Formula & Symmetry & Case & Functional & Remark & Result \\
\hline
Nb & Im$\bar{3}$m, no. 229 & scandium impurity atoms dissolved & optB86b-vdW on r2SCAN geometries & the same calculation in r2SCAN missed its lab check on differences between solutes & Q$_{vac}$ (equilibrium, from the most stable site) 2.98 eV \\
fluorine substituting for oxygen in amorphous indium zinc oxide with In:Zn = 1:1 & - & per-site values, averaged & HISS + transition-state theory with r2SCAN prefactors & a learned potential made the glass; not checked against measurements; a lower hop is often missed; one hop doesn't show how mobile it is & log₁₀(k/s⁻¹) for the lowest-barrier F hop to another site, q = +1, 100 °C -12.4; log₁₀(k/s⁻¹) for the lowest-barrier F hop to another site, q = +1, 250 °C -5.1; log₁₀(k/s⁻¹) for the lowest-barrier F hop to another site, q = +1, 400 °C -1.0 \\
zincblende GaSb & - & platinum substituting for gallium & r2SCAN+rVV10 & - & QTAIM charge of the Pt atom with the defect in the 0 charge state -0.80 e; QTAIM charge of the Pt atom with the defect in the -1 charge state -0.87 e; QTAIM charge of the Pt atom with the defect in the -2 charge state -0.91 e \\
h-BN & P6$_{3}$/mmc, no. 194 & boron–boron complex (B$_\text{N}$–B$_\text{N}$), at the measured lattice, charge -1, spin 1/2, about Cs symmetry, nucleus: B with 4 B at 1.56 to 1.82 Å, part of the defect and with the most spin, mean of 2 alike & r2SCAN on HSE06 geometries & in a test radical the isotropic part was over 25% off the all-electron value & isotropic component of the boron-11 hyperfine interaction 8.42 MHz; dipolar hyperfine coupling T of ¹¹B (A∥ = a$_{iso}$ + 2T) 13.8 MHz \\